| Compound | Space group | Case | Method | DOS within ~0.2 eV of EF [states/eV per atom] |
|---|---|---|---|---|
| TaMoS4 | - | sheet | r²SCAN+rVV10 | 0.394 |
| TaNb2N3 | Cm | - | PBEsol | 0.088 |
| Ni6BSi2 | P-62m, #189 | +1% biaxial (0001) strain at constant perpendicular cell length | PBE+D2 | 0.473 |
| niobium(IV) sulfide | - | sheet | PBE | 0.890 |